First-principles data

[G0W0@r2SCAN (with r2SCAN's spin-orbit coupling added)] ordered Rb0.5Li0.5BaHgSeSF [C2/m]: theoretical least direct gap by G0W0 with spin-orbit coupling = 2.50 eV, theoretical excess of the least direct gap over the band gap by G0W0 with spin-orbit coupling = 0.10 eV
[r2SCAN+rVV10] BC2N [Cm]: density = 2.31 g/cm³, energy above competing phases = 109 meV/atom, cohesive energy = 7.22 eV/atom
[HSE06+D3] Zn9O8(OH)F [P1]: magnetic moment = 0.0 μB per atom
[r2SCAN meta-GGA] RuOF2 [P6/mmm]: bulk modulus = 50 GPa
[a hydrogen-like model (on r2SCAN's band mass)] La4Zn3O4TeSe2S2 [I-4m2], As substitutional on Se (remark: a hydrogen-like estimate): defect's acceptor level, above the valence-band top = 0.03 eV, defect's deepest level, from the nearer band edge = 0.03 eV
[r2SCAN+rVV10] NaSr6Ni8Ir2Zn3Si2 [P-3m1]: magnetic moment = 0.0 μB per atom
[r2SCAN+rVV10] WSb11As12Te36 [Pm]: formation energy = 0.0 eV per atom
[r2SCAN meta-GGA] NaGaGeO4 [Pna21]: formation energy = -2.0 eV per atom
[r2SCAN meta-GGA] calcium nickel sulfide (Ca25NiS24) [Immm], neutral S vacancy, at the S-rich extreme: formation energy = 5.0 eV
[r2SCAN meta-GGA] Co2AlGe [Fm-3m]: shear modulus = 96 GPa, Young's modulus = 247 GPa
[r2SCAN+rVV10] potassium palladium scandium telluride (K5Pd7Sc5Te19) [P3m1]: density = 6.03 g/cm³, energy above competing phases = 31 meV/atom, cohesive energy = 3.86 eV/atom, states at Fermi level = 0.24 per eV per atom
[r2SCAN+rVV10] LiY2AgTe4 [P2/m]: formation energy = -1.3 eV per atom
[r2SCAN meta-GGA] NiPSe [P213], (100) surface, slab: large: adsorption energy of COOH by r2SCAN = -0.74 eV, adsorption energy of HCOO by r2SCAN = -0.93 eV, adsorption energy of COOH less that of HCOO by r2SCAN = 0.18 eV
[HSE06 hybrid DFT] CuAlCOCl4 [P-1]: theoretical band gap = 5.5 eV
[r2SCAN+U] uvarovite (Ca3Cr2Si3O12), interstitial H: binding energy of one added H atom = -1.84 eV, volume that one added H atom takes up = 9.4 Å³, change of the cell's net moment with one H atom added = 1 μB
[HSE06 hybrid DFT] NaBiNiWO6 [R3]: volume = 12 Å³ per atom